Calculated properties

An O atom (bonded to 1 In and 2 Ga; 3.93 Å from the defect) at interstitial H (charge -1; as a hydroxyl; nearest metals Ga at 2.5 Å, Ga at 2.6 Å, In at 2.8 Å, Ga at 2.8 Å and Ga at 3.6 Å) in amorphous InGaZnO_x (In/Ga/Zn molar ratio 1/4/1) was studied in LAK on r2SCAN geometries (remark: such values missed their lab check; a learned potential made the glass; metals trap two of the electrons, and in HSE06 such forms are almost never as stable as charge +1), where its C_Q(¹⁷O) equals 3.08 MHz.
Within HSE06, a Si dangling bond (backed by two Si and one Ge, a model of the Pb1 centre) near the interface of SiO₂/Si₀.₇₅Ge₀.₂₅(001) interface with the Si₀.₇₅Ge₀.₂₅ strained to Si (1.0 Å into the Si0.75Ge0.25 from interface 1, total charge 0, reaction: Si-F + H2O → Si-OH + HF) (remark: one path at one site in one model; not checked against measurements) is found to have an IS energy vs. isolated neutral passivated site + H₂O(g) of 0.05 eV and a product-state energy referenced to the isolated neutral passivated defect and gaseous H₂O of 0.40 eV.
Within DD-PBE0 on HSE06 geometries, a complex of an Al-for-Hf substitution and a Lu-for-Hf substitution (Al(Hf)–Lu(Hf)) in monoclinic hafnia (P2₁/c) (charge -1, spin 1/2, about C1 symmetry, nucleus: O with 3 Hf at 2.10 to 2.15 Å and 1 O at 2.18 Å, 2.18 Å from the atom with the most spin) (remark: this charge is never the stable one) is found to have an isotropic hyperfine interaction with the oxygen-17 nucleus of -67.4 MHz, an electron–nuclear dipolar coupling constant T for ¹⁷O (A∥ = A_iso + 2T) of -67.5 MHz, a C_Q(¹⁷O) of -5.73 MHz and a spin density integrated over the atom's Voronoi cell of 0.408 electrons.
The reaction N-Ti(NH2)(NMe2)2* + NH3 → N-Ti(NH2)2(NMe2)* + HNMe2 (co-reactant's ligand exchange; following N-H* + Ti(NMe2)4 → N-Ti(NMe2)3* + HNMe2 and then N-Ti(NMe2)3* + NH3 → N-Ti(NH2)(NMe2)2* + HNMe2; the grafted Ti is bonded to one NH of the surface) on β-Si₃N₄(0001) (NH₂: 6.0/nm², NH: 6.0/nm²) (1.50 nm² supercell) was studied in RPBE//r2SCAN+rVV10 (remark: not checked against measurements), where its energy change on reactant adsorption (adsorbed minus separated) equals 0.04 eV, its reaction energy with reactants and products at infinite separation equals -0.07 eV, its reaction energy at the best site found, after byproduct desorption and relative to the separated reactants equals -0.16 eV, its ΔE_rxn from separated reactants to products still adsorbed on the surface equals 1.07 eV and its desorption energy of the gas-phase product equals -1.14 eV.
An O atom (bonded to 1 Ga and 3 Zn; to 1 Ga and 2 Zn without the defect; 2.70 Å from the defect) at interstitial H (charge -1; as H on metal; nearest metals Zn at 1.7 Å, Zn at 2.0 Å, Zn at 2.4 Å, Zn at 2.5 Å and Zn at 2.9 Å) in amorphous Ga-Zn-O with Ga:Zn = 1:5 was studied in HSE06 on r2SCAN geometries (remark: such values missed their lab check; a learned potential made the glass; usually not the lowest form at this charge), where its C_Q(¹⁷O) equals 3.38 MHz.
Within rev-vdW-DF2, interstitial Se inside the layer in free-standing monolayer WSe2 (2H) under 4% biaxial tension (remark: the same atoms are lower as another defect; such values missed their lab check) is found to have a (+/0) level relative to the valence band maximum of 0.32 eV and a (+/0) level's depth below the conduction band minimum of 0.77 eV.
The band of the O-H stretch of weakly hydrogen-bonded OH bonded to Si (the higher in wavenumber of 2 such; 2 modes per cell) at the reacting site before the step O-HfCl3* + O → O-HfOCl2* + Cl (earlier: HfCl4 binds at O-H and loses Cl as HCl) on hydroxylated α-cristobalite SiO₂(101) (single silanols, 4.9 OH/nm²) (cell area 1.6 nm²) was studied in PBEsol (remark: not checked against measurements), where its I_IR per cell (E ⊥ surface) equals 140 km/mol.
Within r2SCAN, an In atom (bonded to 4 O; 3.51 Å from the defect) at two interstitial H from a split H2 (charge 0; as one H on metal and a hydroxyl; the metals nearest to either H are Zn at 1.6 Å, Zn at 2.3 Å, Zn at 2.4 Å, Zn at 2.4 Å and Zn at 2.6 Å) in amorphous In-Zn-O with In:Zn = 1:3 (remark: not checked against measurements; a learned potential made the glass; with the core hole its sign may differ) is found to have an initial-state indium 1s core-electron binding energy minus its mean value in the film without defects of 0.35 eV and an In 1s binding energy shift in the initial-state approximation, relative to the same atom without the defect of -0.01 eV.
Within r2SCAN, an O atom (bonded to 1 Ga and 3 Zn; 3.37 Å from the defect) at an O vacancy (charge +2; the missing O was bonded to 1 Ga and 3 Zn; nearest metals Ga at 1.8 Å, Zn at 2.0 Å, Zn at 2.3 Å, Zn at 2.5 Å and Ga at 2.9 Å) in amorphous InGaZnO_x (In/Ga/Zn molar ratio 1/1/4) (remark: such values missed their lab check; a learned potential made the glass) is found to have a C_Q(¹⁷O) of -1.86 MHz and a quadrupolar asymmetry parameter η_Q of 0.33.
Within HISS, C_Si near the SiO₂/4H-SiC polar-face interfaces (model 3) (C-coordinated site (CN = 4) in 4H-SiC, d = 1.6 Å from interface 2, (0001̄) C face in contact with SiO₂) (remark: one site in one model; one charge is only metastable; includes a wider rearrangement of the stack; the same calculation in HSE06 missed its lab check) is found to have a (0/-2) charge transition level above the VBM of 4H-SiC of 3.82 eV.
Within optB86b-vdW on r2SCAN geometries, vacancy-assisted Hf migration in tungsten disilicide (WSi₂) (I4/mmm) (W-site substitutional–vacancy pair, vacancy also on the W site) (remark: not checked against measurements; may not be converged with the cell's size) is found to have a binding energy of the solute–vacancy pair (positive values mean binding) of 0.07 eV.
Within LAK on r2SCAN geometries, an O atom (bonded to 2 In and 1 Ga; 3.05 Å from the defect) at interstitial H (charge -1; as H on metal; nearest metals In at 1.9 Å, In at 1.9 Å, Ga at 2.3 Å, In at 3.2 Å and Ga at 3.3 Å) in amorphous In-Ga-O with In:Ga = 2:1 (remark: such values missed their lab check; a learned potential made the glass; usually not the lowest form at this charge) is found to have a C_Q(¹⁷O) of 3.75 MHz.
Si₂Cl₆* dissociation to 2 SiCl₃* on the Si termination of TaSi₂(101̄2), precovered with 5.2 I per nm² (surface cell area 1.53 nm²) was studied in RPBE//rev-vdW-DF2 (remark: only an estimate, as no saddle converged), where its apparent activation energy relative to the gas-phase reactant equals 2.53 eV.
Within HSE06-D3(BJ)//r2SCAN+rVV10, the reaction Ti(NMe2)4 → Ti(NMe2)3* + NMe2* (dissociative adsorption) on clean buckled-dimer Ge(100)-p(2×2) (1.28 nm² surface cell) (remark: not checked against measurements) is found to have a reaction energy relative to the separated reactants of -2.12 eV and an E(product, best site found) − E(separated reactants) of -2.61 eV.
An Ir-for-Zr substitution (Ir(Zr)) in monoclinic zirconium dioxide (charge +3, spin 2, about C1 symmetry, nucleus: O with 1 Ir at 1.94 Å and 3 Zr at 2.31 to 2.76 Å, 1.94 Å from the atom with the most spin) was studied in r2SCAN on HSE06 geometries, where its C_Q(¹⁷O) equals -3.70 MHz and its spin density integrated over the atom's Voronoi cell equals 0.301 electrons.
Within G0W0@ωB97X-D3(BJ)//ωB97X-D3(BJ), gaseous CH2NMe2 (name: dimethylaminomethyl radical) (remark: not checked against measurements) is found to have an ionisation energy of occupied level 1, counted from the highest, degenerate levels grouped of 6.4 eV, an ionisation energy of occupied level 2, counted from the highest, degenerate levels grouped of 9.8 eV, an ionisation energy of occupied level 3, counted from the highest, degenerate levels grouped of 11.1 eV, an ionisation energy of occupied level 4, counted from the highest, degenerate levels grouped of 13.4 eV, an ionisation energy of occupied level 5, counted from the highest, degenerate levels grouped of 13.7 eV and an ionisation energy of occupied level 6, counted from the highest, degenerate levels grouped of 13.8 eV.
An O atom (in C5H2F6O2; bonded to H and C; donating an H bond to O) of reacted hexafluoroacetylacetone (enol) (inserted into a surface Ge-Si bond) on Si0.5Ge0.5(100), with OH on each dimer's Si and H on its Ge, on alternate sides of the row (coverage 0.82 per nm²) was studied in PBEsol ΔSCF on r2SCAN+rVV10 geometries (remark: its lab check passed, but had no case like this; one random arrangement of the alloy; other products may be lower), where its E_B(O 1s) (adsorbate-free surface E_vac = 0, calibrated to one experimental line) equals 537.77 eV.
Si diffusion along the coincidence interface of Cu(111) with β-Si3N4(0001) (matched at 9:1 surface cells, rotated by 0°, Si3N4 strained by -0.3% and -0.3%) was studied in r2SCAN (remark: this method missed its lab check; an idealized interface), where its substitutional Si energy relative to the most stable Si site there equals 0.00 eV, its energy of the Si_Cu–v_Cu pair above the most favourable Si configuration there equals 0.42 eV and its energy of the Si interstitial/interstitialcy relative to the lowest-energy Si configuration there equals 0.55 eV.
Within RPBE, silicon carbide (SiC) (F4̄3m) (compressive loading in the [110] direction, uniaxial stress state) (remark: past the first instability in r2SCAN) is found to have a compressive Cauchy stress at a compressive strain of 14% of 88.1 GPa, a compressive Cauchy stress at a compressive strain of 16% of 103.3 GPa, a compressive Cauchy stress at a compressive strain of 18% of 114.3 GPa, a compressive Cauchy stress at a compressive strain of 19% of 118.7 GPa, a compressive Cauchy stress at a compressive strain of 20% of 120.3 GPa and a compressive Cauchy stress at a compressive strain of 22% of 118.7 GPa.
Interstitial In (Inᵢ) in pentatitanium trisilicide (Ti₅Si₃) (P6₃/mcm) was studied in r2SCAN (remark: not checked against measurements; it pushes an atom of Si off its site), where its In defect formation energy (reference: elemental bulk In) equals 1.79 eV.
S-substituted GaAlAs₂ (P-4m2, 6.25% of the As sublattice, dopant concentration 1.4×10²¹ cm⁻³) (ordered-alloy model without spin-orbit coupling, periodic arrangement of neutral dopant atoms, undoped bulk r2SCAN cell dimensions) was studied in HSE06 on r2SCAN geometries (remark: not checked against measurements), where its doping-induced valence band edge shift (aligned at the host cores) equals -0.125 eV, its unfolded spectral weight of the valence band maximum equals 94 %, its fraction of the valence band edge state on sulfur equals 2.0 %, its E_C(doped) − E_C(undoped) with the host cores aligned equals -0.146 eV, its Bloch spectral weight of the CB edge equals 96 % and its fraction of the conduction band edge state on sulfur equals 3.2 %.
Within rev-vdW-DF2//r2SCAN+rVV10, the reaction YCl3(en)* + 3 H* (on O) → Y vacancy holding 3 H + YCl3(en)(g) (en = ethylenediamine) at a top Y atom (originally bonded to 5 O) on bare bixbyite Y₂O₃(111) surface (1.94 nm² surface cell) (remark: not checked against measurements; a state may be metastable) is found to have an E_des of the etch product of 5.60 eV.
Cl on Al's site near Al on Ru's site in Ru-Al compound Ru₂Al₃ (I4/mmm) was studied in LAK + defect scattering theory (remark: not checked against measurements), where its orientationally averaged specific residual resistivity (dilute limit) equals 60.8 μΩ cm per at.%.
the reaction AlH3(N(CH3)3)* → AlH2(N(CH3)3)* + H* on Al-terminated Al3Ti(110) precovered with 3.6 CH3CH(CH3)O per nm² (surface cell area 1.4 nm²) was studied in rev-vdW-DF2 (remark: this method missed its lab check on clean surfaces' barriers; the layer rearranges into a higher form than its reference, and a lower one may exist), where its activation barrier relative to the adsorbed reactant equals 0.05 eV, its apparent activation energy relative to the gas-phase reactant equals -0.74 eV and its ΔE_TS relative to the clean surface (gas-phase reference for both) equals 0.66 eV.
Within r2SCAN+rVV10//rev-vdW-DF2, the dissociation of adsorbed CoCl₂ into adsorbed CoCl and Cl on the Co-covered, Si-terminated CoSi₂(111) surface (5.4 Co nm⁻²) (surface cell area 1.12 nm²) (remark: the same calculation in rev-vdW-DF2 missed its lab check on clean surfaces' barriers; may include the slab's own magnetism) is found to have a reverse barrier referenced to the products adsorbed separately of 0.22 eV.
A complex of an O-for-N substitution and interstitial H (O(N)–Hᵢ) in boron nitride (BN) (F4̄3m) (charge +1, spin 1/2, about C3v symmetry, nucleus: N with 4 B at 1.51 to 1.57 Å, 2.05 Å from the atom with the most spin, mean of 3 alike) was studied in HSE06 (remark: this charge is never the stable one), where its ¹⁴N principal hyperfine coupling constant (smallest in magnitude) equals -0.25 MHz, its principal component of A(¹⁴N) with the second-largest magnitude equals -0.44 MHz, its principal ¹⁴N hyperfine coupling constant of largest magnitude equals 8.00 MHz and its core-polarization contribution to the ¹⁴N isotropic hyperfine coupling constant equals -1.92 MHz.
Within B3LYP-D4/C-PCM, TS1 for W–O cleavage by H₃PO₄ in the WO₃ cluster model WO₂(OH)-OWO₂OH in aqueous solution (1 further explicit water, etchant at 1 mol/L, a path on which the metal first binds the new group; at this point: W-O forms) is found to have an interatomic distance r(W-O) for the bond to the departing group of 1.861 angstrom, a magnitude of the imaginary wavenumber of 57 cm⁻¹, a forming W–O bond distance of 2.887 angstrom and a forming bond–leaving group bond angle of 79 degrees.
Within r2SCAN, diffusion of the pair of substitutional Al and a vacancy on Si sites along the (011) twin boundary in MnP-type NiSi (remark: not checked against measurements) is found to have a ΔE_m ([100]) of 1.40 eV, a ΔE_m ([011̄]) of 1.40 eV, a migration barrier along the easiest direction, referenced to bulk of -0.04 eV and a migration barrier in the easiest direction minus the bulk's, plus the segregation energy of -0.32 eV.
HfSSe on SnS₂ with the Se plane at the interface (Se-Hf-S upward), AbC AbC stacking (bottom-up stacking notation, uppercase anions, strained into a commensurate 1×1 cell) was studied in r2SCAN+rVV10 (remark: not checked against measurements), where its distance from the top atomic plane of the lower layer to the bottom atomic plane of the upper layer equals 3.080 angstrom, its out-of-plane potential difference (top minus bottom, in vacuum) equals 62.3 mV, its interlayer shear mode of rigid layers equals 17.3 cm⁻¹, its layer-breathing phonon frequency with the layers treated as rigid equals 30.3 cm⁻¹ and its areal density of electrons transferred from the bottom to the top layer equals -1.45 ×10¹² cm⁻².
Within optB86b-vdW, an antiparallel bilayer of CdI2-type CaBr2 in AbC CbA stacking (stacking listed bottom to top, anions in uppercase) (remark: not checked against measurements; sensitive to the choice of valence shells) is found to have an E − E(AbC AcB) of 68.02 meV per unit cell and a distance from the top atomic plane of the lower layer to the bottom atomic plane of the upper layer of 3.829 angstrom.
Within PW6B95-D3(BJ)//ωB97X-D3(BJ), the homogeneous gas-phase protolytic reaction between MoH(O)₂I and H₂ producing MoH₂(O)₂ and HI (remark: the same calculation in ωB97M-V missed its lab check on transition metals' reaction enthalpies) is found to have a ΔH of reaction at 298 K of 142.2 kJ mol⁻¹.
S on C's site next to interstitial H in C (Fd-3m) (charge +1, C3v symmetry, local vibrational mode: the 2nd highest of 2, a bend or wag of H across its bond to S, 2-fold degenerate) was studied in r2SCAN, where its change in harmonic wavenumber upon deuteration at the defect's H site equals -519.1 cm⁻¹ and its harmonic isotopic frequency ratio ω_H/ω_D (D substituted for the H atom of the defect) equals 1.359.